Computed values

Crystal & Space group & System & Method & Remark & Result \\
\hline
monoclinic WMoGe2Si2 & Cm & +2% biaxial strain in the (001) plane, other dimensions held & GGA-PBEsol & - & avg. NN distance rNN 2.632 angstrom; shortest W–neighbor distance in the first coordination shell 2.593 angstrom; longest W–X distance (X = first-shell neighbor) 2.783 angstrom \\
tetragonal tin disulfide & I-42d & - & SevenNet-l3i5 (machine-learned potential) & doubtful: it relaxed to a cell whose proportions differ from the given one's by over 8% & wavenumber of the lowest-lying optical phonon at the Brillouin zone centre (negative if imaginary) 70.79 cm⁻¹ \\
orthorhombic Nb2CN & Imm2 & - & GGA-PBE & - & cell volume per atom 11.0 Å³/atom \\
WSSe & - & sheet, +0.75% biaxial strain in its plane & HSE & - & theoretical minimum direct band gap 2.217 eV \\